First-principles data

tetragonal La$_{4}$Cu$_{3}$Bi$_{8}$ (P$\bar{4}$m2)
functional: r2SCAN, for the best-conducting or the mean polarisation
remark: above a zero of ε1 at 1.76 eV that is too damped to count
E$_{pl}$ of the lowest plasmon mode (best-conducting or average polarization): 12.78 eV

tetragonal Ho$_{5}$Pt$_{2}$Bi (I4/mcm)
functional: r2SCAN+rVV10, for the best-conducting or the mean polarisation
remark: above a zero of ε1 at 2.36 eV that is too damped to count
E$_{pl}$ of the lowest plasmon mode (best-conducting or average polarization): 13.48 eV

orthorhombic Mg$_{2}$MnGa$_{3}$ (Cmcm)
functional: r2SCAN, for the best-conducting or the mean polarisation
E$_{pl}$ of the lowest plasmon mode (best-conducting or average polarization): 14.16 eV

tetragonal ZrMoN (P4/nmm)
functional: r2SCAN, for the best-conducting or the mean polarisation
remark: above a zero of ε1 at 1.09 eV that is too damped to count
E$_{pl}$ of the lowest plasmon mode (best-conducting or average polarization): 15.54 eV